Calculated properties

When C substituting for Si at the (211) twin boundary in C11b WSi2 (one solute atom per 0.85 nm²) is calculated with r2SCAN (remark: not checked against measurements), the segregation energy from a substitutional site in bulk WSi2 (negative if bound) (most stable site) is -1.85 eV.